Hf3Ni2RhGa3 (P-62m)
functional: r2SCAN
reflectance (450 nm): 55 %
reflectance (550 nm): 51 %
reflectance (633 nm): 47 %
reflectance (650 nm): 47 %

WNiRh2 (I4/mmm)
functional: r2SCAN
reflectance (450 nm): 64 %
reflectance (550 nm): 59 %
reflectance (633 nm): 59 %
reflectance (650 nm): 60 %